First-principles data

Formula, Space group, Case, Method, Remark, Result
GaPd2Ba, No. 59, "neutral V_Pd, 32-atom simulation cell", r²SCAN, -, electronic DOS in a window of about ±0.4 eV centered on the Fermi energy 0.380 states/eV per atom
SnCsFBr2, No. 11, -, HISS+SOC, -, calculated minimum direct energy gap 3.943 eV
YAsTe, No. 129, "neutral Y_Te, 48-atom supercell, elemental reference states", HSE06, doubtful: it includes the strain energy of another functional's geometry, formation energy 0.3 eV
Cu4PbBa3Te8, No. 107, -, OFR2, -, electronic DOS in a window of about ±0.4 eV centered on the Fermi energy 0.288 states/eV per atom
Sn3Pb4S4Se3, No. 8, "As_S (site 3 of 4), on 1 of 12 sublattice sites", PBEsol, -, cell parameter a 7.211 angstrom; unit-cell parameter b 4.188 angstrom; unit-cell edge length c 24.14 angstrom; average of the 6 shortest interatomic distances from the doping site 2.927 angstrom; volume change per atom -0.052 %
HfTe, No. 187, "(11-20) facet, thickness t = 7.4 Å", LDA, doubtful: it includes the strain energy of another functional's geometry, surface energy 1.3 J m⁻²
Pt2Rh, No. 141, "(001) facet, thickness t = 5.8 Å", PBEsol, -, work function 5.5 eV
TaTiB3, No. 63, "(001) facet, thickness t = 6.1 Å", r²SCAN+SOC, doubtful: it includes the strain energy of another functional's geometry, surface energy 3.9 J m⁻²
AgPtY, No. 63, "(010) facet, thickness t = 19.0 Å", HSE06, doubtful: it includes the strain energy of another functional's geometry, surface energy 1.5 J m⁻²
Mo2WNbSe8, No. 8, "neutral H_i, 24-atom simulation cell", r²SCAN+rVV10, -, electronic DOS in a window of about ±0.4 eV centered on the Fermi energy 0.326 states/eV per atom
BiSnAu, No. 156, -, rMS-RPBEl, -, electronic DOS in a window of about ±0.4 eV centered on the Fermi energy 0.505 states/eV per atom
InPd3, No. 221, "Sb_Pd, on 1 of 24 sublattice sites", PET-OMat-S (machine-learned potential), -, substitution energy -0.6 eV
NiCaSi2, No. 194, -, rMS-RPBEl, -, electronic DOS in a window of about ±0.2 eV centered on the Fermi energy 0.297 states/eV per atom
Ga3AsSb2, No. 25, "neutral V_Sb (site 2 of 3), 24-atom simulation cell", PBEsol, doubtful, total magnetization of the cell 0.181 Bohr magnetons; largest local magnetic moment (spin contribution) 0.017 Bohr magnetons
HgRbCsTe, No. 216, "As_Te, on 1 of 8 sublattice sites", HSE06, doubtful, calculated largest gap near E_F 1.027 eV; calculated energy gap between occupied and unoccupied states 1.027 eV
Ni4AgIn, F-43m, "Fe substituting for Ni, 1 in 16", optB88-vdW, -, electronic DOS in a window of about ±0.4 eV centered on the Fermi energy 0.995 states/eV per atom; spin polarization P close to the Fermi level -4.69 %; total magnetization of the cell 3.27 Bohr magnetons; largest local magnetic moment (spin contribution) 2.611 Bohr magnetons
CoMn2S6, No. 12, -, HSE06, -, magnetization M 0.6 μ_B/atom
Cu2AgRu, -, "film with its surfaces parallel to the (11-20) planes, thickness ~8 Å, Pt replacing the outermost Ag atoms", PBEsol, -, work function 4.9 eV
ZnTa2Br5Cl, No. 8, -, rev-vdW-DF2, -, excess enthalpy over a mechanical mixture of C2/m Ta2ZnBr6 and C2/m Ta2ZnCl6 12.28 meV/atom
RuCoSrGe2, No. 119, "Pt_Co, on 1 of 5 sublattice sites", r²SCAN, -, cell parameter a 4.165 angstrom; unit-cell edge length c 10.71 angstrom; average of the 4 shortest interatomic distances from the doping site 2.515 angstrom; volume change per atom 0.996 %
SnWMoS6, Cm, -, r²SCAN+D3(BJ), doubtful, conduction-band effective mass 1.05 m0
Cs2AsF5, I4mm, -, MS-PBEl, -, calculated minimum direct energy gap 5.230 eV
Ti2GaCuO6, No. 146, "Co_Cu, on 1 of 4 sublattice sites", PBEsol, -, total magnetization of the cell 2 Bohr magnetons; largest local magnetic moment (spin contribution) 1.940 Bohr magnetons
NiTiP, No. 62, "Pt_Ni, on 1 of 8 sublattice sites", HSE06, -, electronic DOS in a window of about ±0.4 eV centered on the Fermi energy 0.412 states/eV per atom